Relaxed structures from a DFT study of a Si vacancy near the interface of SiO2 on Si(001) (model 3)

They can include metastable forms and reference structures, such as a clean host or a free molecule. Learned potentials proposed many of the starting structures, and made any amorphous part.

A periodic cell (H6O69Si132, charge +2), relaxed in r2SCAN:
207
Lattice="10.8886 0 0 0 10.8886 0 0.5359 0.1607 30.0152" pbc="T T T"
O 2.815 8.182 0.152
O 8.334 2.681 0.254
Si 4.402 4.097 0.614
Si 1.661 7.089 0.589
Si 3.939 9.305 0.602
Si 1.278 1.273 0.701
Si 7.449 7.351 0.749
Si 9.136 9.077 0.715
Si 7.253 1.544 0.757
Si 9.445 3.757 0.825
Si 2.82 5.395 1.845
Si 5.577 8.185 1.933
Si 2.826 0.016 1.958
Si 5.671 2.748 2.047
Si 8.316 5.496 1.966
Si 0.084 8.189 1.96
Si 8.301 10.816 2.091
Si 0.056 2.603 2.182
Si 4.218 6.739 3.25
Si 4.227 1.36 3.316
Si 1.494 4.072 3.318
Si 1.455 9.543 3.329
Si 6.976 4.134 3.389
Si 9.712 6.766 3.366
Si 6.841 9.538 3.399
Si 9.63 1.243 3.501
Si 2.845 8.123 4.633
Si 2.856 2.713 4.691
Si 0.157 5.407 4.736
Si 5.545 5.435 4.721
Si 8.274 8.134 4.691
Si 8.285 2.703 4.759
Si 0.141 10.813 4.813
Si 5.528 10.901 4.76
Si 1.499 1.347 6.075
Si 6.912 1.354 6.11
Si 9.675 4.042 6.088
Si 4.202 4.059 6.085
Si 1.513 6.784 6.064
Si 6.919 6.783 6.068
Si 4.172 9.483 6.05
Si 9.624 9.463 6.106
Si 8.28 5.398 7.421
Si 5.549 8.142 7.428
Si 11.01 8.106 7.446
Si 2.833 10.848 7.431
Si 5.557 2.701 7.47
Si 11.019 2.676 7.459
Si 2.842 5.421 7.462
Si 8.279 10.855 7.462
Si 4.192 1.311 8.789
Si 9.65 1.324 8.826
Si 1.479 4.035 8.816
Si 6.939 4.052 8.814
Si 9.636 6.743 8.783
Si 4.205 6.79 8.818
Si 1.457 9.507 8.79
Si 6.903 9.488 8.803
Si 8.274 8.098 10.138
Si 2.855 2.664 10.163
Si 8.283 2.678 10.198
Si 5.576 5.417 10.169
Si 10.963 5.366 10.16
Si 2.827 8.171 10.171
Si 5.542 10.846 10.167
Si 11.005 10.84 10.197
Si 1.426 6.778 11.442
Si 1.508 1.307 11.542
Si 6.893 1.307 11.526
Si 4.24 4.02 11.503
Si 6.929 6.767 11.545
Si 9.603 9.461 11.504
Si 9.627 4.034 11.591
Si 4.168 9.538 11.565
Si 2.834 5.421 12.752
Si 10.938 8.058 12.849
Si 5.567 2.665 12.923
Si 11.049 2.659 12.899
Si 5.572 8.149 12.892
Si 8.21 10.78 12.861
Si 8.212 5.37 12.971
Si 2.869 10.909 13.007
Si 9.627 1.236 14.119
Si 4.156 6.769 14.085
Si 1.573 4.091 14.175
Si 1.433 9.396 14.152
Si 9.557 6.78 14.293
Si 6.851 9.499 14.335
Si 4.213 1.446 14.423
Si 6.876 3.989 14.376
Si 10.976 5.319 15.496
Si 2.935 8.129 15.522
Si 10.953 10.729 15.484
Si 8.382 2.574 15.584
Si 3.218 3.262 15.681
Si 8.163 8.074 15.702
Si 5.569 10.931 15.76
Si 5.302 4.602 16.116
O 1.142 0.889 16.16
Si 1.419 6.801 16.638
O 5.601 6.112 16.721
Si 10.12 3.599 16.8
Si 9.411 9.643 16.925
Si 4.016 9.612 16.951
Si 7.316 1.074 17.07
O 2.46 2.849 17.122
Si 0.991 2.106 17.23
O 5.651 3.653 17.405
Si 6.811 7.064 17.399
O 8.379 10.787 17.455
H 2.985 10.464 17.605
O 1.05 7.186 18.146
H 9.759 4.047 18.154
O 10.016 8.944 18.27
O 7.029 1.828 18.494
Si 5.404 8.576 18.486
O 0.547 1.39 18.609
Si 6.468 3.327 18.767
O 7.657 4.412 19.01
O 9.583 6.412 19.012
Si 10.624 7.649 19.026
Si 8.003 5.998 19.213
O 6.034 9.87 19.267
O 4.739 7.58 19.607
O 5.5 3.342 20.038
Si 10.958 1.291 20.16
O 9.351 1.15 20.415
O 11.147 8.123 20.464
O 4.695 0.886 20.616
Si 5.664 10.495 20.729
O 0.728 10.802 20.736
O 0.534 2.674 20.819
O 7.715 6.39 20.76
O 3.117 2.937 21.007
Si 4.633 2.441 21.072
Si 4.556 7.765 21.219
O 1.575 5.037 21.432
Si 10.966 9.459 21.387
O 7.049 10.965 21.385
O 9.364 9.686 21.537
Si 8.631 0.246 21.573
Si 1.704 3.412 21.643
O 3.039 7.337 21.557
O 4.897 9.32 21.555
O 5.539 6.805 22.058
Si 7.019 6.183 22.218
Si 2.337 6.121 22.366
O 5.265 2.607 22.547
O 6.99 4.609 22.601
O 0.774 9.203 22.806
O 8.854 0.908 23.023
O 3.488 5.263 23.113
O 1.485 2.932 23.159
O 7.761 6.997 23.395
Si 6.219 3.497 23.505
O 1.37 6.737 23.493
H 1.966 3.338 23.888
Si 0.687 8.112 23.996
O 7.214 2.51 24.299
O 10.053 7.777 24.326
Si 8.127 1.179 24.439
O 5.336 4.279 24.617
Si 3.949 5.096 24.646
Si 8.618 7.226 24.747
O 7.225 10.774 24.875
O 2.759 4.21 25.315
O 4.114 6.54 25.336
O 1.403 8.702 25.296
O 9.311 1.45 25.503
O 8.742 5.804 25.529
O 7.974 8.354 25.721
O 5.457 8.824 25.707
Si 6.903 9.554 25.904
H 2.906 10.633 25.952
O 0.763 2.68 26.15
Si 4.578 7.651 26.421
Si 2.2 9.46 26.474
Si 10.16 2.223 26.628
Si 2.037 3.556 26.606
O 9.37 3.595 27.003
Si 8.977 5.171 27.001
O 3.278 8.377 27.063
O 3.119 2.603 27.33
O 5.281 4.159 27.414
O 6.936 10.196 27.4
O 5.433 6.842 27.549
O 1.634 4.767 27.589
O 1.148 9.952 27.61
O 5.384 1.449 27.735
O 10.181 6.019 27.715
O 7.611 5.333 27.843
O 10.354 1.164 27.853
Si 4.569 2.816 27.998
Si 6.029 5.44 28.098
Si 6.155 0.225 28.47
Si 0.583 5.512 28.553
Si 11.021 10.756 28.571
O 9.91 9.719 29.163
O 1.382 6.714 29.286
H 7.696 7.269 29.334
O 5.103 10.18 29.287
O 7.216 0.904 29.482
O 4.409 3.098 29.593
O 10.93 4.437 29.629
H 2.343 2.359 29.713
O 5.767 5.344 29.71
O 0.895 0.339 29.921

A periodic cell (H6O69Si132, charge +2), relaxed in r2SCAN:
207
Lattice="10.8886 0 0 0 10.8886 0 0.5359 0.1607 30.0152" pbc="T T T"
O 2.823 8.136 0.159
O 8.338 2.644 0.252
Si 4.364 4.071 0.624
Si 1.667 7.051 0.615
Si 3.938 9.263 0.62
Si 1.275 1.216 0.694
Si 9.134 9.04 0.713
Si 7.245 1.519 0.763
Si 9.454 3.71 0.833
Si 7.45 7.314 0.753
Si 2.808 5.357 1.873
Si 5.579 8.139 1.94
Si 5.656 2.717 2.034
Si 8.321 5.454 1.957
Si 0.08 8.152 1.961
Si 2.819 10.858 1.964
Si 8.292 10.778 2.08
Si 0.056 2.545 2.181
Si 4.224 1.318 3.312
Si 1.487 4.017 3.329
Si 4.223 6.692 3.267
Si 1.452 9.497 3.339
Si 6.975 4.093 3.38
Si 9.713 6.722 3.364
Si 6.843 9.494 3.399
Si 9.629 1.187 3.505
Si 2.845 8.078 4.636
Si 2.856 2.66 4.692
Si 8.282 2.657 4.744
Si 0.153 5.36 4.734
Si 5.555 5.383 4.727
Si 8.275 8.087 4.686
Si 0.137 10.765 4.818
Si 5.525 10.854 4.753
Si 1.506 1.289 6.082
Si 6.912 1.305 6.099
Si 4.21 3.997 6.085
Si 9.672 3.992 6.082
Si 1.515 6.732 6.062
Si 6.931 6.734 6.074
Si 4.174 9.435 6.053
Si 9.629 9.403 6.109
Si 0.134 2.631 7.449
Si 8.291 5.346 7.425
Si 2.857 5.372 7.444
Si 11.01 8.049 7.446
Si 5.553 8.089 7.424
Si 2.833 10.789 7.439
Si 8.275 10.806 7.446
Si 5.555 2.632 7.471
Si 4.204 1.232 8.808
Si 9.657 1.264 8.805
Si 1.504 3.982 8.792
Si 6.935 3.996 8.8
Si 4.216 6.73 8.815
Si 9.66 6.674 8.799
Si 1.47 9.429 8.796
Si 6.914 9.435 8.796
Si 2.867 2.624 10.148
Si 8.279 8.049 10.123
Si 8.28 2.622 10.172
Si 11.024 5.318 10.165
Si 5.588 5.355 10.166
Si 2.831 8.085 10.175
Si 5.532 10.745 10.191
Si 11.011 10.785 10.171
Si 6.909 1.231 11.499
Si 1.527 1.25 11.499
Si 9.68 3.942 11.532
Si 4.235 3.981 11.51
Si 1.506 6.673 11.511
Si 6.945 6.709 11.531
Si 9.637 9.384 11.48
Si 4.182 9.389 11.608
Si 10.991 8.014 12.834
Si 8.216 10.694 12.821
Si 5.558 2.613 12.904
Si 11.049 2.569 12.87
Si 2.886 5.328 12.881
Si 8.335 5.379 12.894
Si 2.861 10.848 12.949
Si 5.53 7.953 12.957
Si 9.643 1.121 14.084
Si 7.116 3.848 14.107
Si 1.482 9.357 14.142
Si 1.515 3.969 14.203
Si 6.804 9.427 14.246
Si 9.687 6.71 14.307
Si 4.203 1.351 14.38
Si 4.271 6.514 14.407
Si 8.458 2.573 15.502
Si 2.903 8.103 15.492
Si 8.206 8.086 15.541
Si 10.977 10.649 15.494
Si 11.115 5.349 15.591
Si 3.092 3.01 15.69
Si 5.587 10.867 15.684
O 1.12 0.795 16.214
Si 4.266 4.935 16.393
Si 10.148 3.596 16.768
Si 1.796 6.59 16.843
Si 7.244 1.177 16.912
Si 4.179 9.449 16.911
Si 9.293 9.717 16.851
O 2.432 2.648 17.197
Si 0.921 2.019 17.27
O 3.084 5.659 17.317
O 5.538 4.572 17.373
O 8.32 10.902 17.456
Si 7.74 7.65 17.794
H 3.264 10.274 17.755
O 6.688 2.199 18.073
H 9.637 3.927 18.111
O 1.023 7.324 18.096
O 9.426 8.535 18.189
Si 5.719 8.693 18.506
O 0.396 1.321 18.629
Si 6.261 3.698 18.562
O 7.585 4.55 19.004
Si 10.633 7.589 19.022
O 6.015 10.134 19.222
O 9.842 6.205 19.3
Si 8.209 5.989 19.4
O 5.167 7.641 19.638
O 5.292 3.537 19.826
Si 10.839 1.467 20.183
O 11.099 8.429 20.292
O 9.228 1.38 20.442
O 4.587 1.061 20.531
O 0.468 2.91 20.651
Si 5.584 10.702 20.686
O 0.584 0.15 20.905
O 7.859 6.38 20.915
Si 4.559 2.627 20.957
O 3.033 3.076 21.037
Si 4.74 7.874 21.204
O 1.577 5.237 21.347
O 6.927 0.339 21.391
O 3.22 7.375 21.405
Si 10.796 9.631 21.354
O 9.18 9.823 21.351
O 4.887 9.471 21.485
Si 8.516 0.409 21.55
Si 1.604 3.61 21.564
O 5.701 7.026 22.182
Si 2.432 6.257 22.275
O 5.322 2.785 22.365
Si 7.133 6.296 22.367
O 7.013 4.744 22.786
O 0.465 9.259 22.794
O 8.833 0.913 23.042
O 1.242 3.157 23.06
O 3.508 5.334 23.059
O 1.511 6.957 23.384
Si 6.186 3.542 23.499
O 7.975 7.108 23.468
H 1.727 3.494 23.823
Si 0.736 8.226 24.002
O 7.134 2.486 24.259
Si 8.078 1.184 24.448
O 5.215 4.191 24.615
Si 3.885 5.096 24.612
O 10.258 7.692 24.632
Si 8.742 7.256 24.888
O 7.199 10.765 24.876
O 1.595 8.973 25.123
O 2.64 4.252 25.237
O 4.107 6.513 25.333
O 9.245 1.479 25.519
O 8.715 5.807 25.62
O 5.507 8.761 25.688
O 8.065 8.414 25.794
Si 6.916 9.549 25.925
O 0.727 2.662 26.128
H 3.04 10.746 26.17
Si 4.586 7.624 26.411
Si 2.273 9.537 26.479
Si 10.134 2.209 26.644
Si 1.994 3.564 26.559
O 3.286 8.371 27.025
O 9.366 3.581 27.058
Si 8.963 5.153 27.081
O 3.112 2.633 27.253
O 5.284 4.145 27.415
O 6.899 10.203 27.407
O 5.429 6.821 27.549
O 1.596 4.761 27.557
O 1.119 9.906 27.561
O 10.347 1.123 27.839
O 5.332 1.433 27.752
O 10.156 6.006 27.798
O 7.596 5.299 27.917
Si 4.537 2.817 27.986
Si 6.009 5.422 28.126
Si 6.119 0.22 28.488
Si 0.584 5.478 28.583
Si 11.015 10.709 28.553
O 9.907 9.674 29.154
O 1.404 6.666 29.305
H 7.681 7.25 29.34
O 5.087 10.155 29.304
O 7.194 0.899 29.479
O 4.347 3.108 29.574
O 10.963 4.375 29.644
H 2.339 2.297 29.701
O 5.717 5.338 29.729
O 0.908 0.28 29.894

A periodic cell (H6O69Si132, charge +2), relaxed in r2SCAN:
207
Lattice="10.8886 0 0 0 10.8886 0 0.5359 0.1607 30.0152" pbc="T T T"
O 2.811 8.149 0.164
O 8.331 2.654 0.257
Si 4.367 4.082 0.624
Si 1.653 7.061 0.605
Si 3.927 9.277 0.62
Si 1.264 1.241 0.702
Si 9.124 9.055 0.712
Si 7.239 1.528 0.764
Si 9.445 3.729 0.825
Si 7.44 7.328 0.753
Si 2.803 5.371 1.869
Si 5.571 8.155 1.943
Si 5.653 2.729 2.042
Si 8.313 5.469 1.96
Si 0.071 8.165 1.96
Si 2.808 10.873 1.966
Si 8.287 10.791 2.087
Si 0.05 2.575 2.185
Si 4.217 1.331 3.316
Si 1.484 4.038 3.334
Si 4.215 6.708 3.267
Si 1.444 9.511 3.338
Si 6.971 4.107 3.384
Si 9.705 6.737 3.367
Si 6.837 9.509 3.405
Si 9.624 1.209 3.503
Si 2.838 8.094 4.639
Si 2.851 2.675 4.697
Si 0.149 5.378 4.741
Si 5.548 5.399 4.729
Si 8.27 8.102 4.694
Si 8.278 2.673 4.752
Si 0.13 10.782 4.817
Si 5.519 10.869 4.76
Si 1.498 1.304 6.085
Si 6.907 1.322 6.106
Si 4.205 4.014 6.089
Si 9.668 4.009 6.088
Si 6.922 6.75 6.078
Si 1.51 6.751 6.07
Si 9.624 9.425 6.115
Si 4.165 9.451 6.057
Si 8.285 5.363 7.429
Si 5.542 8.104 7.429
Si 2.825 10.805 7.443
Si 11.017 2.645 7.455
Si 5.552 2.651 7.477
Si 2.853 5.387 7.452
Si 11.011 8.071 7.455
Si 8.269 10.821 7.455
Si 4.193 1.252 8.809
Si 9.651 1.282 8.816
Si 1.496 3.998 8.797
Si 6.93 4.016 8.809
Si 4.21 6.746 8.827
Si 9.651 6.7 8.799
Si 1.47 9.449 8.812
Si 6.9 9.451 8.8
Si 8.264 8.065 10.127
Si 2.861 2.641 10.156
Si 8.275 2.643 10.179
Si 11.017 5.343 10.16
Si 5.586 5.374 10.18
Si 2.833 8.1 10.196
Si 5.516 10.762 10.19
Si 11.005 10.8 10.185
Si 1.524 1.268 11.509
Si 6.891 1.252 11.492
Si 4.224 4.006 11.52
Si 9.675 3.978 11.532
Si 1.489 6.691 11.519
Si 9.615 9.401 11.484
Si 6.942 6.729 11.552
Si 4.19 9.406 11.629
Si 10.955 8.018 12.836
Si 8.198 10.725 12.817
Si 5.546 2.626 12.906
Si 11.053 2.613 12.86
Si 2.879 5.359 12.891
Si 8.332 5.398 12.919
Si 5.552 7.98 12.997
Si 2.849 10.848 12.961
Si 9.622 1.184 14.037
Si 7.136 3.829 14.105
Si 1.43 9.367 14.13
Si 1.518 3.992 14.216
Si 6.844 9.456 14.294
Si 4.211 1.342 14.378
Si 4.26 6.552 14.421
Si 9.691 6.711 14.356
Si 10.869 10.661 15.429
Si 8.457 2.573 15.53
Si 2.831 8.112 15.499
Si 11.128 5.349 15.639
Si 8.197 8.059 15.618
Si 3.097 2.994 15.675
Si 5.578 10.867 15.718
O 1.031 0.773 16.185
Si 4.302 4.911 16.367
Si 10.15 3.593 16.801
Si 7.255 1.162 16.945
Si 1.831 6.56 16.911
Si 3.997 9.565 16.883
Si 9.33 9.704 16.994
O 2.427 2.598 17.162
Si 0.908 1.987 17.261
O 5.58 4.554 17.346
O 3.14 5.628 17.302
Si 7.177 7.395 17.541
O 8.325 10.905 17.503
H 3.062 10.474 17.604
O 6.732 2.206 18.099
H 9.645 3.926 18.145
O 10.051 8.953 18.246
O 1.188 7.193 18.261
Si 5.416 8.645 18.448
O 0.433 1.285 18.63
Si 6.305 3.712 18.565
O 7.612 4.593 18.99
Si 10.751 7.695 19.03
O 9.722 6.43 19.084
O 5.973 10.001 19.185
Si 8.135 6.109 19.294
O 4.891 7.614 19.604
O 5.328 3.55 19.823
Si 10.883 1.364 20.189
O 9.273 1.252 20.435
O 4.681 1.043 20.479
O 11.188 8.251 20.471
Si 5.601 10.625 20.648
O 0.489 2.799 20.705
O 7.814 6.483 20.827
Si 4.6 2.6 20.928
O 0.653 10.93 20.874
O 3.065 3.023 20.984
Si 4.612 7.859 21.2
O 6.978 0.172 21.341
O 1.561 5.146 21.383
Si 10.89 9.541 21.415
O 9.272 9.727 21.441
O 3.103 7.386 21.497
O 4.827 9.451 21.466
Si 8.559 0.295 21.553
Si 1.644 3.518 21.577
O 5.627 6.99 22.102
Si 2.361 6.203 22.317
Si 7.085 6.31 22.275
O 5.328 2.757 22.357
O 7.009 4.741 22.657
O 0.595 9.273 22.872
O 8.813 0.874 23.03
O 1.363 3.034 23.082
O 3.489 5.321 23.075
Si 6.212 3.562 23.445
O 1.412 6.846 23.439
O 7.873 7.1 23.434
H 1.847 3.404 23.828
Si 0.708 8.167 24.039
O 7.174 2.524 24.219
Si 8.075 1.194 24.429
O 5.275 4.244 24.575
Si 3.912 5.1 24.615
O 10.159 7.717 24.557
Si 8.66 7.258 24.841
O 7.164 10.804 24.887
O 1.535 8.807 25.243
O 2.702 4.221 25.261
O 4.101 6.52 25.346
O 9.252 1.48 25.496
O 8.665 5.817 25.596
O 5.464 8.795 25.694
O 8.004 8.418 25.761
Si 6.881 9.572 25.916
O 0.736 2.668 26.12
H 2.994 10.684 26.102
Si 4.584 7.631 26.424
Si 2.255 9.488 26.515
Si 10.137 2.215 26.619
Si 2.005 3.56 26.566
O 9.368 3.591 27.021
Si 8.952 5.159 27.049
O 3.299 8.363 27.088
O 3.098 2.622 27.291
O 5.269 4.151 27.414
O 6.892 10.204 27.41
O 5.455 6.827 27.541
O 1.596 4.767 27.551
O 1.141 9.92 27.615
O 10.344 1.132 27.821
O 5.336 1.442 27.753
O 10.154 6.014 27.754
O 7.601 5.284 27.917
Si 4.533 2.82 27.994
Si 6.014 5.422 28.119
Si 6.117 0.225 28.488
Si 0.572 5.491 28.559
Si 11.005 10.732 28.564
O 9.893 9.696 29.157
O 1.386 6.677 29.297
H 7.676 7.255 29.34
O 5.079 10.168 29.308
O 7.189 0.903 29.485
O 4.358 3.107 29.586
O 10.937 4.396 29.626
H 2.338 2.313 29.707
O 5.718 5.344 29.724
O 0.865 0.323 29.918

A periodic cell (H6O69Si132, charge +2), relaxed in r2SCAN:
207
Lattice="10.8886 0 0 0 10.8886 0 0.5359 0.1607 30.0152" pbc="T T T"
O 2.81 8.198 0.152
O 8.328 2.699 0.255
Si 4.403 4.107 0.615
Si 1.657 7.103 0.588
Si 3.933 9.321 0.604
Si 1.278 1.294 0.697
Si 7.449 7.372 0.75
Si 9.14 9.095 0.718
Si 7.25 1.56 0.762
Si 9.439 3.775 0.826
Si 2.82 5.41 1.843
Si 5.576 8.206 1.933
Si 2.823 0.036 1.958
Si 8.315 5.517 1.967
Si 0.085 8.206 1.964
Si 5.671 2.767 2.055
Si 8.303 10.834 2.093
Si 0.051 2.619 2.18
Si 4.217 6.761 3.249
Si 4.223 1.381 3.32
Si 1.489 4.091 3.317
Si 1.454 9.566 3.332
Si 6.975 4.159 3.392
Si 9.709 6.787 3.369
Si 6.839 9.56 3.401
Si 9.627 1.265 3.506
Si 2.846 8.149 4.635
Si 2.852 2.737 4.693
Si 0.156 5.43 4.738
Si 5.546 5.464 4.724
Si 8.273 8.158 4.694
Si 5.528 0.035 4.763
Si 8.285 2.73 4.762
Si 0.141 10.838 4.816
Si 1.496 1.373 6.082
Si 6.91 1.383 6.111
Si 4.199 4.089 6.082
Si 9.674 4.069 6.094
Si 1.512 6.81 6.063
Si 6.918 6.813 6.077
Si 4.17 9.51 6.056
Si 9.623 9.49 6.107
Si 8.281 5.427 7.428
Si 11.011 8.135 7.445
Si 5.548 8.174 7.44
Si 2.833 10.878 7.439
Si 5.553 2.734 7.465
Si 11.018 2.705 7.468
Si 2.845 5.454 7.461
Si 8.279 10.886 7.462
Si 4.191 1.351 8.791
Si 9.645 1.352 8.832
Si 1.486 4.07 8.814
Si 6.93 4.084 8.816
Si 4.201 6.822 8.828
Si 9.641 6.775 8.786
Si 1.456 9.532 8.795
Si 6.902 9.53 8.811
Si 8.277 8.136 10.134
Si 2.861 2.707 10.171
Si 8.268 2.707 10.197
Si 5.574 5.449 10.179
Si 10.979 5.404 10.161
Si 2.825 8.204 10.186
Si 5.543 10.897 10.175
Si 11.004 10.868 10.198
Si 1.511 1.341 11.535
Si 4.236 4.064 11.527
Si 1.439 6.801 11.468
Si 6.933 6.809 11.543
Si 9.601 9.491 11.507
Si 6.881 1.356 11.556
Si 9.624 4.069 11.561
Si 4.165 9.592 11.565
Si 2.845 5.456 12.804
Si 11.018 2.678 12.864
Si 8.244 5.418 12.948
Si 10.94 8.093 12.856
Si 5.576 8.204 12.878
Si 8.201 10.806 12.869
Si 2.874 0.079 13.017
Si 5.567 2.735 12.973
Si 9.618 1.262 14.113
Si 1.512 4.094 14.146
Si 4.185 6.838 14.107
Si 1.437 9.444 14.139
Si 9.56 6.817 14.304
Si 6.849 9.521 14.347
Si 6.926 4.076 14.38
Si 4.228 1.488 14.462
Si 10.96 5.328 15.499
Si 2.913 8.175 15.517
Si 10.924 10.732 15.469
Si 8.376 2.599 15.577
Si 3.097 3.243 15.685
Si 8.127 8.062 15.722
Si 5.569 10.945 15.784
O 4.045 4.579 15.96
O 1.1 0.884 16.176
Si 5.655 4.94 16.252
Si 1.429 6.799 16.624
Si 10.099 3.613 16.809
Si 9.394 9.633 16.922
Si 4.02 9.612 16.966
Si 7.324 1.093 17.073
O 2.401 2.833 17.134
Si 0.936 2.09 17.254
Si 6.775 6.878 17.323
O 5.909 3.838 17.434
O 8.388 10.803 17.446
H 3.034 10.461 17.688
O 1.054 7.176 18.132
H 9.719 4.074 18.152
O 10.04 8.958 18.262
Si 5.371 8.431 18.43
O 7.054 1.84 18.504
O 0.516 1.362 18.628
Si 6.563 3.354 18.827
O 9.581 6.435 19.015
Si 10.638 7.657 19.016
O 7.76 4.383 19.221
O 6.055 9.711 19.215
Si 8.018 5.997 19.256
O 4.68 7.479 19.569
O 5.478 3.331 20
Si 10.947 1.245 20.181
O 9.342 1.082 20.418
O 4.765 0.839 20.523
O 11.179 8.105 20.454
Si 5.676 10.403 20.652
O 7.704 6.476 20.775
O 0.743 10.769 20.754
O 0.524 2.618 20.855
Si 4.655 2.381 21.027
O 3.122 2.835 20.997
Si 4.504 7.713 21.179
O 7.058 10.829 21.341
O 1.587 4.959 21.431
Si 10.996 9.42 21.403
O 2.992 7.288 21.537
O 4.837 9.277 21.475
Si 8.626 0.167 21.569
O 9.394 9.627 21.563
Si 1.725 3.337 21.652
O 5.494 6.78 22.036
Si 6.985 6.194 22.213
Si 2.319 6.066 22.361
O 5.305 2.554 22.497
O 6.974 4.609 22.56
O 0.811 9.153 22.817
O 8.821 0.857 23.007
O 3.489 5.236 23.107
O 1.534 2.865 23.175
O 7.679 6.997 23.425
Si 6.225 3.477 23.462
O 1.345 6.671 23.488
H 2.005 3.294 23.898
Si 0.667 8.049 23.991
O 7.237 2.514 24.266
O 10.016 7.736 24.257
Si 8.127 1.173 24.428
O 5.334 4.235 24.583
Si 3.962 5.078 24.637
Si 8.589 7.221 24.744
O 7.217 10.787 24.896
O 2.77 4.213 25.324
O 4.152 6.524 25.317
O 1.342 8.604 25.328
O 9.328 1.456 25.472
O 8.721 5.803 25.532
O 7.992 8.368 25.725
O 5.468 8.822 25.71
Si 6.909 9.558 25.916
H 2.856 10.57 25.862
O 0.769 2.691 26.15
Si 4.589 7.641 26.408
Si 2.174 9.414 26.451
Si 10.164 2.224 26.611
Si 2.045 3.561 26.613
O 9.366 3.59 26.991
Si 8.977 5.167 26.998
O 3.278 8.356 27.039
O 3.124 2.602 27.336
O 5.286 4.163 27.41
O 6.94 10.193 27.415
O 5.443 6.843 27.545
O 1.647 4.769 27.602
O 1.155 9.944 27.6
O 5.395 1.455 27.73
O 10.189 6.015 27.696
O 10.355 1.157 27.83
O 7.62 5.33 27.857
Si 4.577 2.82 27.998
Si 6.036 5.441 28.099
Si 6.157 0.232 28.475
Si 0.586 5.52 28.55
Si 11.032 10.759 28.558
O 9.921 9.73 29.166
O 1.376 6.728 29.285
H 7.695 7.289 29.335
O 5.095 10.195 29.288
O 7.212 0.913 29.491
O 4.422 3.102 29.593
O 10.922 4.452 29.628
H 2.346 2.396 29.726
O 5.767 5.353 29.71
O 0.914 0.359 29.897
